Computed values

Compound; Symmetry; System; Method; Remark; Result
Zr2S3Se; Pmn21; sheet, 1 layer; DFT-LDA; doubtful: it includes the strain energy of another functional's geometry; E_form -1.5 eV per atom
orthorhombic YMn4Si2; Cmmm; (110) slab, 14.7 Å thick film; HSE; -; computed Eg 0.0 eV
monoclinic Hf2TaTe6; C2/m; isolated sheet, number of layers: 1; DFT-LDA; -; WF 4.7 eV
hexagonal CaMg3; P63/mmc; (10-11) slab, 11.8 Å thick film; r²SCAN; -; computed Eg 0.0 eV
orthorhombic VPd5; Cmmm; (100) slab, 3.8 Å thick film; HSE; -; computed Eg 0.0 eV
V3Co2Ga2; R-3m; Mo substituting for V (next to 4 Co, 6 Ga and 4 V), 1 in 12; PBEsol+DMFT; -; "highest long-lived on-site d-electron moment in the paramagnetic (PM) phase 0.466 μ_B; max. instantaneous d moment 1.898 μ_B"
monoclinic CaOBr; C2/m; isolated sheet, 2-layer; HSE06+D3; -; "nearest-neighbor distance averaged over all atoms 2.247 Å; out-of-plane distance between the outermost atoms 15.56 Å; average layer spacing d_avg 9.460 Å"
trigonal Nb4V2Mo3; P-3m1; -; DFT-LDA; -; computed Eg 0.0 eV
Cu2InO4; I41/a; neutral Cu-on-In antisite, 28-atom cell; r²SCAN; -; "DOS near EF (about ±0.4 eV) 0.276 states/eV per atom; spin polarisation in the vicinity of the Fermi level -0.25 %; net μ_spin per cell 1.898 μ_B; largest local spin magnetic moment μ_spin 0.636 μ_B"
tetragonal Zr2Co2Al; P4/mbm; (100) slab, 6.9 Å thick film; r²SCAN; -; surface energy σ 2.2 J m⁻²
orthorhombic Ti5MnIr6; Immm; -; r²SCAN; -; "unit cell dimension a 4.170 Å; lattice parameter b 6.882 Å; c lattice constant 12.35 Å"
TiMo6Al; Pm-3; Ge substituting for Al, 1 in 4; r²SCAN; -; DOS near EF (about ±0.4 eV) 0.681 states/eV per atom
monoclinic Nb2W4PtAl; Pm; -; r²SCAN; -; E_form -0.1 eV per atom
Fe4Co4PtNi; P4mm; -; GGA-PBEsol; -; "DOS near EF (about ±0.4 eV) 0.847 states/eV per atom; spin polarisation in the vicinity of the Fermi level -51.73 %; largest local spin magnetic moment μ_spin 2.790 μ_B"
hexagonal Pt2Te; P63/mmc; -; r2SCAN+SOC; -; V/N 20 Å³/atom
double perovskite La2FeCoO6; R-3; Sn_Co, substituted fraction x = 1/4; r²SCAN; -; largest local spin magnetic moment μ_spin 3.878 μ_B